First-principles data

According to DFT-PBEsol, Se at the As position in As1 In4 P2 Sb1 in No. 82 (1 in 5) (remark: doubtful) has a ΔE_sub of -0.32 eV. At the DFT-r2SCAN level, Lu at the In position in delafossite AgInO₂ in No. 166 (1 in 7) shows a ΔE_sub of -4.71 eV. According to r2SCAN+SOC, Zr substituting for Ca in CaAg2 in Imma (1 in 8) (remark: doubtful: it includes the strain energy of another functional's geometry) has a ΔE_sub of 1.77 eV. At the WC level, Au at the Cd position in Cd1 S2 Se2 Zn3 in No. 8 (1 in 4) (remark: doubtful: it includes the strain energy of another functional's geometry) shows a ΔE_sub of 2.39 eV.